Simulation summary

r²SCAN+D3(BJ) run on NbMo2Se4Te2 [No. 8], 2D sheet, thickness 1 layer finished: density of states within about 0.2 eV of the Fermi level = 0.457 states/eV per atom